Computed values

With HSE06 hybrid DFT, we obtain for the (100) surface of Cs2NiCl5 (space group I4mm) (18.0 Å film) a net moment of 0.12 μB per atom.

Calculations on ScSbSe (space group #129) with DFT (PBEsol) yield a volume of 22.3 Å³ per atom.

Calculations on a neutral aluminum monovacancy (V(Al)) (next to 11 Al, 1 Cu, 1 Ir and 2 Pt) in IrPt2CuAl8 (space group #21) (36-atom simulation cell, with respect to the elemental phases) with r2SCAN meta-GGA yield a defect formation energy of 1.26 eV.

With r2SCAN meta-GGA, we obtain for a neutral silver-on-titanium antisite defect (Ag(Ti)) in TiRuAgAl (space group #119) (36 atoms/cell) a density of states within about 0.4 eV of the Fermi level of 0.461 states/eV per atom.